Within GGA-PBEsol, Zrᵢ (q = 0) in LaY₁₄Zr (P4/mmm, tetragonal) (pure-element reservoirs, 32-atom supercell) is found to have a formation energy of 2.06 eV.
Within r²SCAN, In_{Te} (q = 0) in In₂Te (P3̄m1, trigonal) (In-rich environment, 54 atoms per supercell) (remark: doubtful) is found to have a formation energy of 0.41 eV.
Within PET-OMat-S (machine-learned potential), W_{Ta} (q = 0) (site 3 of 3) in Mo₆Ta₅W (Immm, orthorhombic) (pure-element reservoirs, 24-atom supercell) is found to have a formation energy of 0.17 eV.
Vac_{V} (q = 0) in Br₆K₂V (Fm3̄m, cubic) (pure-element reservoirs, 36-atom supercell) was studied in LDA (remark: doubtful: it includes the strain energy of another functional's geometry), where its formation energy equals 6.87 eV.
Pd_{Ni} (q = 0) (6-fold site) in Ni₅PdSe₈ (I4̄m2, tetragonal) (pure-element reservoirs, 28-atom supercell) was studied in optB86b-vdW (remark: doubtful: it includes the strain energy of another functional's geometry), where its formation energy equals 0.24 eV.
V_{Sb} (q = 0) (site 5 of 6) in a sheet of S₄Sb₆Te₅ (pure-element reservoirs, 30-atom supercell) was studied in HSE (remark: doubtful: it includes the strain energy of another functional's geometry), where its formation energy equals 1.26 eV.
Within SevenNet-0 (machine-learned potential), V_{As} (q = 0) (site 2 of 2) in seligmannite AsCuPbS₃ (pure-element reservoirs, 24-atom supercell) is found to have a formation energy of 1.33 eV.
Within r²SCAN, a neutral Cd vacancy (site 3 of 7) in Cd7S2Te5 (R3m) (42-atom cell, from the pure elements) is found to have a formation energy of 2.74 eV.
V_{Se} (q = 0) (site 1 of 6) in Cd₅Mg₃Se₈ (Pm, monoclinic) (pure-element reservoirs, 32-atom supercell) was studied in GGA-PBEsol, where its formation energy equals 2.75 eV.
Within BEEF-vdW, Sr_{In} (q = 0) in InPd₄Sr (F4̄3m, cubic) (pure-element reservoirs, 24-atom supercell) is found to have a formation energy of -0.76 eV.
V_{Mg} (q = 0) in BiIn₅Mg₂ (Pbam, orthorhombic) (pure-element reservoirs, 32-atom supercell) was studied in HSE (remark: doubtful: it includes the strain energy of another functional's geometry), where its formation energy equals 0.32 eV.
Within r²SCAN, a neutral Al vacancy (site 1 of 3) in Ca2IrPt3Al4 (P-4m2) (30-atom cell, from the pure elements) is found to have a formation energy of 2.21 eV.